Computed values

Crystal; Space group; Theory; Remark; Formation energy [eV atom⁻¹]; expt.
Ge2SSe; Amm2; rev-vdW-DF2; -; -0.3; -
Al5AgTe8; F-43m, No. 216; RPBE; -; -0.4; -
HfZr3Si8; C222; PET-MAD-S 1.6 (machine-learned potential); -; -0.5; -
Re6ScGe6; P6/mmm, No. 191; RPBE; doubtful: it includes the strain energy of another functional's geometry; 0.1; -
Si2TeO3; C2, No. 5; PBE; -; -2.0; -
TiHfSe4; P-4m2, No. 115; r2SCAN; -; -1.0; -
Sn3Ag5Pd4; P3m1, No. 156; MACE-MPA-0 (machine-learned potential); -; -0.2; -
Sn2CGe; Cm, No. 8; SevenNet-l3i5 (machine-learned potential); -; 0.6; -
AlIn3N2As2; R3m, No. 160; r2SCAN+rVV10; doubtful: it includes the strain energy of another functional's geometry; -0.1; -
Cu2NiMo2Ru3; C222, No. 21; SCAN; doubtful: it includes the strain energy of another functional's geometry; 0.2; -
CuNiRu2; R3m, No. 160; LDA; doubtful: it includes the strain energy of another functional's geometry; 0.2; -
CoPd3Se2Te2; P3m1, No. 156; MACE-MPA-0 (machine-learned potential); -; -0.3; -
GaSc5InN7; Cm, No. 8; PET-OMat-S+D3(BJ) (machine-learned potential); -; -1.5; -
AlFe2O4; R3m, No. 160; PBE+U; -; -2.2; -
Sn4STe3; Pm, No. 6; optB88-vdW; -; -0.4; -
PtHfSe2Te2; P2/m, No. 10; PBE+SOC; doubtful: it includes the strain energy of another functional's geometry; -0.6; -
LiAu3MnBe3; R3, No. 146; PBEsol; -; -0.1; -
MoPtSe4; P2/m, No. 10; rev-vdW-DF2; -; -0.3; -
vacancy-ordered double perovskite MoRb2Cl6; -; r2SCAN; -; -1.7; formation enthalpy -1479 kJ/mol (single crystal, 298 K)
NbSc2SrO6; R32, No. 155; MACE-MPA-0 (machine-learned potential); -; -3.0; -
VTiGe2; Pmmm, No. 47; PBEsol; -; -0.4; -
ZnMgSSe; P3m1, No. 156; vdW-DF-cx; -; -1.1; -
MgZn2O3; P63mc; PBE+D3(BJ); doubtful: it includes the strain energy of another functional's geometry; -1.9; -
AlScInN3; P3m1, No. 156; PET-MAD-S 1.6 (machine-learned potential); -; -1.1; -